DFT results

* vanadium telluride (V3Te) [Pm-3n], (100) face, V termination above V2Te: DFT-r2SCAN work function φ 3.74 eV
* scandium titanium nitride (Sc5TiN6) [C2/m], (010) face, Sc2N2 termination above ScTiN2: DFT-r2SCAN work function φ 2.10 eV
* MoSi2-type Zr2Pd [I4/mmm], (001) surface, ending in Pd over Zr: DFT-r2SCAN work function φ 4.50 eV
* (001)-oriented AsLaMoO surface [P4/nmm], As termination above 2 Mo: DFT-r2SCAN work function φ 5.27 eV
* aluminum iridium oxide (Al2IrO6) [P42/mnm], (110) face, O (out of 3 O) termination above 2 O (out of 3 O) and Al4Ir2O6: DFT-r2SCAN work function φ 6.92 eV
* Rh-Sn compound Rh2Sn [Pnma], (100) face, Rh termination above Rh: DFT-r2SCAN work function φ 4.40 eV
* (100)-oriented C15 Fe2Zr surface [Fd-3m], half a plane of Zr termination above 2 Fe: DFT-r2SCAN work function φ 3.69 eV
* Pt2CuAl [P4/mmm], (001) surface, ending in CuAl over 2 Pt: DFT-r2SCAN work function φ 4.07 eV